{"formula": "CdCu2P8", "sg": "P-1, #2", "xc": "r2SCAN+rVV10", "crystal density [g/cm³]": 4.02, "energy above the lowest-energy combination of other phases [meV/atom]": 29, "E_coh [eV per atom]": 3.59}
{"formula": "LuCu", "sg": "Pm-3m", "xc": "r2SCAN+rVV10", "crystal density [g/cm³]": 10.58, "energy above the lowest-energy combination of other phases [meV/atom]": -52, "E_coh [eV per atom]": 4.64, "density of states at the Fermi level [per eV per atom]": 0.46}
{"formula": "Ga12K4P6Sb4Zn", "sg": "I-43m, #217", "xc": "r2SCAN", "crystal density [g/cm³]": 4.54, "energy above the lowest-energy combination of other phases [meV/atom]": 46, "E_coh [eV per atom]": 2.98}
{"formula": "NNa2", "sg": "Immm, #71", "xc": "optB86b-vdW", "crystal density [g/cm³]": 1.36, "energy above the lowest-energy combination of other phases [meV/atom]": 75, "density of states at the Fermi level [per eV per atom]": 0.44}
{"formula": "orthorhombic perovskite barium cerium oxide", "sg": "Pnma, #62", "xc": "r2SCAN", "crystal density [g/cm³]": 6.30, "energy above the lowest-energy combination of other phases [meV/atom]": -39, "E_coh [eV per atom]": 6.33, "lab value": "density 6.355 g/cm³ (perovskite type, X-ray cell volume)"}
{"formula": "guyanaite (chromium(III) oxyhydroxide)", "sg": "Pmn2_1, #31", "xc": "r2SCAN+U", "crystal density [g/cm³]": 4.51, "energy above the lowest-energy combination of other phases [meV/atom]": -12, "lab value": "CrO(OH) (bracewellite, Pnma): density 4.286 g/cm³ (X-ray density)"}
{"formula": "Ag2CdGa12Te20", "sg": "R3, #146", "xc": "r2SCAN+rVV10", "crystal density [g/cm³]": 5.65, "energy above the lowest-energy combination of other phases [meV/atom]": 37, "E_coh [eV per atom]": 3.03}
{"formula": "Hf3VB8", "sg": "P6/mmm", "xc": "LDA", "crystal density [g/cm³]": 10.34, "energy above the lowest-energy combination of other phases [meV/atom]": 26, "density of states at the Fermi level [per eV per atom]": 0.23}
{"formula": "Bi6Mo2O18Te", "sg": "Pc, #7", "xc": "r2SCAN", "crystal density [g/cm³]": 8.38, "energy above the lowest-energy combination of other phases [meV/atom]": 16, "E_coh [eV per atom]": 4.47}
{"formula": "Fe2Na3O12P3Sr", "sg": "C2/c, #15", "xc": "r2SCAN+U", "crystal density [g/cm³]": 3.59, "energy above the lowest-energy combination of other phases [meV/atom]": 30}
{"formula": "Ba4FeNiO12Re2", "sg": "R-3m, #166", "xc": "r2SCAN", "crystal density [g/cm³]": 7.81, "energy above the lowest-energy combination of other phases [meV/atom]": 14, "E_coh [eV per atom]": 5.70, "density of states at the Fermi level [per eV per atom]": 0.38}
{"formula": "C2CrLiO6", "sg": "R-3, #148", "xc": "r2SCAN+U", "crystal density [g/cm³]": 3.29, "energy above the lowest-energy combination of other phases [meV/atom]": -53}
{"formula": "BiGeTe3", "sg": "Cmc2_1, #36", "xc": "r2SCAN+rVV10", "crystal density [g/cm³]": 6.45, "energy above the lowest-energy combination of other phases [meV/atom]": -28, "E_coh [eV per atom]": 3.01}
{"formula": "ordered KGeTa0.5Nb0.5O5", "sg": "Pna2_1, #33", "xc": "r2SCAN", "crystal density [g/cm³]": 4.40}
{"formula": "Rb3CuO2F2", "sg": "Pmma", "xc": "r2SCAN+rVV10", "crystal density [g/cm³]": 3.76, "energy above the lowest-energy combination of other phases [meV/atom]": 94, "E_coh [eV per atom]": 3.68}
{"formula": "MgGa2SnN4", "sg": "I-42m", "xc": "r2SCAN", "crystal density [g/cm³]": 5.59, "energy above the lowest-energy combination of other phases [meV/atom]": 44, "E_coh [eV per atom]": 4.26}
{"formula": "Al2Te3", "sg": "Imm2", "xc": "r2SCAN+rVV10", "crystal density [g/cm³]": 4.55, "energy above the lowest-energy combination of other phases [meV/atom]": 8, "E_coh [eV per atom]": 3.52, "lab value": "Al2Te3 (phase not stated): density 4.5 g/cm³ (300 K), cohesive energy 3.36 eV per atom (heats of formation)"}
{"formula": "LiNbO3-type nickel titanium trioxide", "xc": "r2SCAN+U", "crystal density [g/cm³]": 5.08, "energy above the lowest-energy combination of other phases [meV/atom]": 10, "lab value": "NiTiO3 (R-3): density 5.08 g/cm³"}
{"formula": "NiSi3P4", "sg": "Pmn21", "xc": "r2SCAN", "crystal density [g/cm³]": 3.20, "energy above the lowest-energy combination of other phases [meV/atom]": 14, "E_coh [eV per atom]": 4.31}
{"formula": "Bi2CaMg2", "sg": "P-3m1, #164", "xc": "r2SCAN", "crystal density [g/cm³]": 5.59, "energy above the lowest-energy combination of other phases [meV/atom]": -92, "E_coh [eV per atom]": 2.72, "lab value": "density 5.8 g/cm³ (Al2CaSi2 type, direct density measurement)"}
{"formula": "Ti4TaN3", "sg": "Cmcm", "xc": "r2SCAN", "crystal density [g/cm³]": 7.40, "E_coh [eV per atom]": 6.63, "density of states at the Fermi level [per eV per atom]": 0.569}
{"formula": "w-boron monoarsenide", "xc": "r2SCAN", "crystal density [g/cm³]": 5.20, "energy above the lowest-energy combination of other phases [meV/atom]": 30, "E_coh [eV per atom]": 4.62, "lab value": "BAs (F-43m): density 5.22 g/cm³"}
{"formula": "CdTiO3", "sg": "Pna21", "xc": "r2SCAN", "crystal density [g/cm³]": 6.27, "E_coh [eV per atom]": 5.38, "lab value": "CdTiO3 (perovskite, Pnma): density 6.32 g/cm³"}
{"formula": "PbPo", "sg": "P63/mmc", "xc": "r2SCAN+rVV10", "crystal density [g/cm³]": 9.42, "energy above the lowest-energy combination of other phases [meV/atom]": 33, "E_coh [eV per atom]": 3.07, "density of states at the Fermi level [per eV per atom]": 0.04, "lab value": "PbPo (halite, Fm-3m): density 9.6 g/cm³"}